First-principles data

| Formula | Space group | System | Method | Remark | Bond distance r_Zr–C (bond with the largest elongation, ε$_{tensile}$ = 10%) [Å] | Bond distance r_Zr–C (bond with the largest elongation, ε$_{tensile}$ = 12.5%) [Å] | Bond distance r_Zr–C (bond with the largest elongation, ε$_{tensile}$ = 15%) [Å] | Bond distance r_Zr–C (bond with the largest elongation, ε$_{tensile}$ = 17.5%) [Å] | Bond distance r_Zr–C (bond with the largest elongation, ε$_{tensile}$ = 20%) [Å] | Bond distance r_Zr–C (bond with the largest elongation, ε$_{tensile}$ = 22.5%) [Å] |
|---|---|---|---|---|---|---|---|---|---|---|
| ZrC | Fm-3m | in tension along [100], other stresses relaxed | r2SCAN meta-GGA | past the first instability in r2SCAN | 2.592 | 2.651 | 2.709 | 2.768 | 2.827 | 2.886 |